- monoclinic Sr3Pb3Nb4S16 (space group No. 12): GGA-PBEsol formation enthalpy -0.99 eV atom⁻¹